With r2SCAN+rVV10, we obtain for LaSbO3 (P2_1/c) a B_0 of 41 GPa.